First-principles data

When the dissociation of adsorbed SiCl into adsorbed Cl and Si on Rh(100) is calculated with r2SCAN+rVV10//rev-vdW-DF2 (remark: not checked against measurements), the energy change of the surface reaction, each species adsorbed on its own is -0.38 eV.
We ran rev-vdW-DF2 on the reaction CH2CHCHCH* → CHCHCHCH* + H* on Al-terminated Ni2Al3(10-11) (remark: not checked against measurements) and found that its energy change of the surface reaction, each species adsorbed on its own is 0.32 eV.
We ran optB88-vdW//rev-vdW-DF2 on the reaction Al(CH3CH(CH2)CH3)(EtCp)* → Al(EtCp)* + CH3CH(CH2)CH3* on Al-terminated RuAl(100) (remark: this method puts whole depositions too far uphill) and found that its energy change of the surface reaction, each species adsorbed on its own is 0.42 eV.
We ran RPBE//rev-vdW-DF2 on the reaction Pt(CH3)3(Cp)* → Pt(CH3)3* + (Cp)* on Pt(111) (remark: this method puts whole depositions too far uphill) and found that its energy change of the surface reaction, each species adsorbed on its own is -1.78 eV.
When the reaction N2O* → N2* + O* on Mo(110) precovered with 1.7 PhEt per nm² (1.75 nm² cell, PhEt: ethylbenzene) is calculated with optB88-vdW//rev-vdW-DF2 (remark: not checked against measurements; it may split as it lands; the search may have missed a lower arrangement of the layer), the energy change of the surface reaction, each species adsorbed on its own is -3.21 eV.
When *N2H4 → *NH2NH + *H on CH2CHCH2*-precovered Ir(211), 1.8 CH2CHCH2* nm⁻² (lateral cell area: 1.09 nm²) is calculated with r2SCAN+rVV10//rev-vdW-DF2 (remark: not checked against measurements), the energy change of the surface reaction, each species adsorbed on its own is -0.78 eV.
When the reaction CH3OH* → CH3* + OH* on Ru(10-15) precovered with 1.2 dmbd per nm² (1.69 nm² cell, dmbd: 2,3-dimethylbutadiene) is calculated with RPBE//rev-vdW-DF2 (remark: not checked against measurements), the energy change of the surface reaction, each species adsorbed on its own is -1.38 eV.
When the cleavage of HCN* into CH* and N* on the Al/Cu-terminated (101) surface of θ-phase CuAl2 is calculated with r2SCAN+rVV10//rev-vdW-DF2 (remark: not checked against measurements; the surface itself rearranges), the energy change of the surface reaction, each species adsorbed on its own is -0.60 eV.
When the reaction Al(CH3)ClI* → Al(CH3)Cl* + I* on Al-terminated D023-ZrAl3(110) is calculated with rev-vdW-DF2 (remark: this method puts whole depositions too far uphill), the energy change of the surface reaction, each species adsorbed on its own is -0.18 eV.